Crystal & System & Functional & Remark & Result \\
\hline
α-cristobalite SiO2(101) with 4.9 F per nm² & etch step (*O)2SiF2 + Cl(g) → (*O)SiClF2 + *O• (Cl• breaking the Si-O back bond, from the Si side; once the site has reacted with 1 HF), 1.63 nm² cell & rev-vdW-DF2//r2SCAN+rVV10 & not checked against measurements; without the halogen atom's spin-orbit coupling & ΔE$_{ads}$ before reaction (negative if bound) -0.22 eV; reaction energy referenced to the separated reactants 0.86 eV \\
Si(100)-(2×1), with one I on each dimer atom & etch step (*Si)2(*SiI)SiI + Cl(g) → (*Si)2SiICl + *SiI• (Cl• breaking the Si-Si dimer bond), 1.18 nm² cell & r2SCAN+rVV10 & not checked against measurements; includes the strain of a crowded layer; without the halogen atom's spin-orbit coupling & ΔE$_{ads}$ before reaction (negative if bound) -0.95 eV \\
Ge(111) with one H on each top Ge atom & etch step (*Ge)3GeI + I2(g) → (*Ge)2GeI2 + *GeI (I2 breaking the Ge-Ge back bond), 1.25 nm² cell & RPBE//r2SCAN+rVV10 & not checked against measurements & ΔE$_{ads}$ before reaction (negative if bound) 0.04 eV \\
hydroxylated α-Al$_{2}$O$_{3}$(0001) with 15.3 bridging OH/nm² & reaction O-H* + Cu(hfac)2 → O-Cu(hfac)* + Hhfac (first ligand exchange), 1.37 nm² cell & ωB97M-V//r2SCAN+rVV10 & not checked against measurements & adsorption energy of the reactant before it reacts (negative values mean binding) -2.13 eV; energy of the separated products relative to the separated reactants 0.26 eV; best-site reaction energy including product desorption, from separated reactants to separated products (best of the sites found) -0.27 eV; ΔE$_{rxn}$ from the separated reactants to the adsorbed products, prior to desorption -0.95 eV; ΔE$_{des}$ of the gaseous product 1.21 eV \\